Simulation summary

Formula & Case & Theory & Remark & Result \\
\hline
SiO* → O* + Si* on the Si-terminated (111) surface of CoSi2 & - & RPBE//rev-vdW-DF2 & not checked against measurements & reaction energy with each species adsorbed separately 0.60 eV \\
monoclinic HfO2 & lanthanum incorporated on the hafnium sublattice neighboring hydrogen in an interstitial position (La_Hf–H_i), spin state with total moment 1 μB for defect charge -1 and 0 μB for defect charge -2, metastable form of the defect at charge -1 & r2SCAN meta-GGA & one charge is never the lowest (negative U); this method missed its lab check & (-2/-1) thermodynamic transition level above the valence band edge 1.79 eV; (-2/-1) thermodynamic transition level below the conduction band edge 2.80 eV \\